First-principles data

Formula & Space group & System & Theory & Calculated band-gap energy [eV] \\
\hline
tetragonal BaSrIrO$_4$ & I4mm & +4.5% [100]/[001] shear strain & GGA-PBE & 0.00 \\
BiSbI$_6$ & - & sheet, uniaxial Δa/a$_0$ = +1%, with a the shortest lattice vector & HSE & 2.90 \\
rhombohedral Ba$_{10}$N$_5$ClBr$_4$ & R$\bar{3}$m & +1.5% strain applied along the [11$\bar{2}$0] axis & GGA-PBEsol & 0.91 \\
monoclinic GeSi$_2$N$_4$ & Pm & - & HSE06@PBE & 4.97 \\
rhombohedral HfV$_2$TiSi$_4$ & R3m & - & r²SCAN & 0.00 \\
GeSiN2O & Cm & +2% biaxial strain in the (001) plane & HSE06@PBE & 4.89 \\
orthorhombic ZrSi$_2$O$_6$ & C222 & pressure: 6 GPa & LDA & 4.80 \\
SnSi4C5 & R3m & - & WC & 0.71 \\
tetragonal AlNbO$_4$ & P$\bar{4}$m2 & in the unit cell of ScNbO$_4$ & WC & 1.82 \\
trigonal SnGeSSe$_3$ & P3m1 & +1% strain applied along the [1$\bar{1}$00] axis & r2SCAN+D3(BJ) & 0.30 \\
monoclinic Al$_4$GaP$_4$Sb & Cm & (001) plane strained biaxially by -3% & HSE06@PBE & 0.94 \\
MoSTe & - & sheet, in the unit cell of HfSTe & HSE & 0.00 \\